Simulation summary

Q: What does HSE06@PBE give for ordered AlP0.75As0.25 in Amm2, No. 38?
A: The calculated lowest direct bandgap is 2.166 eV.

Task: estimate the PBE result for MgMnO3 in R-3.
Answer: calculated lowest direct bandgap 1.965 eV

Task: estimate the HSE06@PBE result for Mo4S6SeTe in Pm, No. 6 (external pressure of 8 GPa).
Answer: calculated lowest direct bandgap 1.532 eV

Task: estimate the GW (G0W0 from PBE) result for ordered W0.75Mo0.25Se2 in Pmm2, No. 25.
Answer: calculated lowest direct bandgap 1.357 eV

Task: estimate the HSE06 result for CdHg2SeTe2 in P3m1, No. 156 (+3.6% shear deformation between [1-100] and [11-20]) (remark: doubtful: the gap is so narrow that the bands may be crossed or inverted).
Answer: calculated lowest direct bandgap 0.167 eV

Q: What does HSE06 give for ScAlAs2 in P3m1, No. 156?
A: The calculated lowest direct bandgap is 2.432 eV.

Task: estimate the r2SCAN result for Sn3GeTe3Se in R3m, No. 160 (-1% biaxial strain parallel to (0001)) (remark: doubtful: the gap is so narrow that the bands may be crossed or inverted).
Answer: calculated lowest direct bandgap 0.057 eV

Q: What does GW (G0W0 from PBE) give for GaAlPAs in Pmm2, No. 25 (uniaxial [010] strain of -2.4%)?
A: The calculated lowest direct bandgap is 1.832 eV.

Q: What does PBE give for Sc2InGaO6 in Cm (-0.75% uniaxial strain along [010])?
A: The calculated lowest direct bandgap is 3.304 eV.

Task: estimate the RPBE result for cubic CsCaBr3 (external pressure of 3 GPa).
Answer: calculated lowest direct bandgap 5.013 eV

Task: estimate the PBEsol0 result for GaIn2As3 in P3m1, No. 156.
Answer: calculated lowest direct bandgap 0.950 eV

Task: estimate the LDA result for Mg2ZnO3 in I4/mmm, No. 139 (+1.5% biaxial strain parallel to (001)).
Answer: calculated lowest direct bandgap 3.303 eV